transition-state theory on PBEsol with r2SCAN+rVV10's prefactor run on single Au adatom at a close-packed step on vicinal Al(100) (remark: the same calculation in r2SCAN+rVV10 missed its lab check on barriers) finished: rate per path of hopping on the terrace (25 °C) = 0.0030 s⁻¹, rate per path of hopping on the terrace (100 °C) = 3.0 s⁻¹, rate per path of hopping on the terrace (250 °C) = 8000 s⁻¹, rate per path of hopping on the terrace (400 °C) = 640000 s⁻¹
transition-state theory on PBEsol run on single Hf adatom at a triangular-microfacet step edge (B step) on the (111) face of Pd (remark: the same calculation in r2SCAN+rVV10 missed its lab check on barriers; the adatom is metastable, as it's lower once it enters or rearranges the surface; the program warned about an electronic state; only a scale, as the barrier is under 3 kT) finished: rate per path of hopping on the terrace (250 °C) = 2.5e+11 s⁻¹, rate per path of hopping on the terrace (400 °C) = 4.1e+11 s⁻¹
transition-state theory on RPBE with PBEsol's prefactor run on a single Ag adatom at a B step (with a triangular microfacet) of Zr(0001) (remark: the same calculation in r2SCAN+rVV10 missed its lab check on barriers; the program warned about an electronic state; the slab's magnetism may be an artefact; only a scale, as the barrier is under 3 kT) finished: rate per path of hopping on the terrace (25 °C) = 1.5e+11 s⁻¹, rate per path of hopping on the terrace (100 °C) = 2.3e+11 s⁻¹, rate per path of hopping on the terrace (250 °C) = 3.8e+11 s⁻¹, rate per path of hopping on the terrace (400 °C) = 5e+11 s⁻¹
transition-state theory on PBEsol with r2SCAN+rVV10's prefactor run on single Pd adatom at a close-packed step on vicinal Mo(110) (remark: the same calculation in r2SCAN+rVV10 missed its lab check on barriers) finished: rate per path of hopping on the terrace (25 °C) = 17000 s⁻¹, rate per path of hopping on the terrace (100 °C) = 650000 s⁻¹, rate per path of hopping on the terrace (250 °C) = 4.3e+07 s⁻¹, rate per path of hopping on the terrace (400 °C) = 4.3e+08 s⁻¹